Simulation summary

a-HfO2 on monolayer MoS2, Mo atom (bonded to 5 S at 2.36 to 2.40 Å and 1 Cl at 2.81 Å; bonded to the added Cl; 3.0 Å into the monolayer MoS2 from the other interface) at Cl on S's site with added H (charge 0; spin moment 2 μB; 0.5 Å into the monolayer MoS2 from the interface) in a stack by PBEsol ΔSCF on HSE06+D3(BJ) geometries (remark: atoms' shifts narrowly missed their lab check; one small model of the interface; the mean of any spin-split line) -> core-level Mo 3d binding-energy shift (relative to the same atom without the defect) -0.68 eV
2H-MoS2 in P63/mmc, O on S's site next to Se on S's site, 2H polytype, at the measured lattice, charge 0, atom: Mo with 1 O at 2.06 Å, 4 S at 2.39 to 2.41 Å and 1 Se at 2.52 Å, 2.1 Å from the defect by HSE06 ΔSCF on r2SCAN geometries (remark: such values missed their lab check, which had only other elements) -> core-level Mo 3d binding-energy shift (relative to the perfect crystal) 0.18 eV
sandwich of non-crystalline Al2O3 between molybdenum (110) slabs enriched in oxygen by 6.2 atoms per nm², Mo atom (bonded to 1 O at 2.10 Å, 1 C at 2.28 Å and 8 Mo at 2.61 to 3.26 Å; bonded to the added C; in the electrode's outer plane) at C on O's site (0.9 Å outside the electrode's outer plane) in a stack by LAK ΔSCF on r2SCAN geometries (remark: atoms' shifts narrowly missed their lab check; one small model of the interface; the stack has a lower, rebuilt form; includes a wider rearrangement of the stack; atoms move off their sites) -> core-level Mo 3d binding-energy shift (relative to the same atom without the defect) -0.37 eV
amorphous SiO2 between Mo(110) electrodes with 1.8 more O per nm², Mo atom (bonded to 1 C at 1.96 Å, 1 O at 2.22 Å and 6 Mo at 2.58 to 3.31 Å; bonded to the added C; in the electrode's outer plane) at interstitial C (0.3 Å outside the electrode's outer plane) in a stack by LAK ΔSCF on r2SCAN geometries (remark: atoms' shifts narrowly missed their lab check; one small model of the interface; the stack has a lower, rebuilt form) -> core-level Mo 3d binding-energy shift (relative to the same atom without the defect) 0.30 eV
amorphous SiO2 on monolayer MoS2, Mo atom (bonded to 5 S at 2.35 to 2.39 Å; 2.4 Å from the defect's centre; 3.0 Å into the monolayer MoS2 from the other interface) at an S vacancy (charge -1; spin moment 1 μB; 1.5 Å into the monolayer MoS2 from the interface) in a stack by PBEsol ΔSCF on HSE06+D3(BJ) geometries (remark: atoms' shifts narrowly missed their lab check; one small model of the interface; the mean of any spin-split line; includes a wider rearrangement of the stack; atoms move off their sites) -> core-level Mo 3d binding-energy shift (relative to the same atom without the defect) -0.73 eV